formula, space group, case, theory, remark, result
La3Sc3Tl2C2, P-4m2, +3% biaxial strain in the (001) plane, PBEsol, -, ε_⊥ (normal to the (001) plane) -1.561 %
monoclinic CdNTe3, "C2/m, #12", -, MACE-MPA-0 (machine-learned potential), doubtful: it includes the strain energy of another functional's geometry, E_form 0.4 eV/atom
Ni13Hg6Tl3, P-3m1, -, PBE, -, E_form 0.2 eV/atom
cubic Fe4As, "Pm-3m, #221", -, r²SCAN, -, density of states within about 0.2 eV of the Fermi energy 0.818 states/eV per atom; spin polarization near E_F -80.61 %; largest atomic spin magnetic moment 3.386 μB
Al8P7As, Pmm2, +1% uniaxial strain along [010], GFN1-xTB (tight binding), -, E(ε) − E(0) 0.632 meV/atom; uniaxial stress (tension positive) 0.916 GPa
hexagonal Ta3Co3Ge2Si, "P-6, #174", -, PBEsol, -, E_form -0.5 eV/atom
InS, -, "ultrathin sheet, +1.5% in-plane uniaxial strain perpendicular to the shortest lattice vector", PBE, -, ionization potential (IP) 6.3 eV
orthorhombic Pb2HfZrO6, "Pmm2, #25", -, HSE06, -, computed min. direct gap 3.719 eV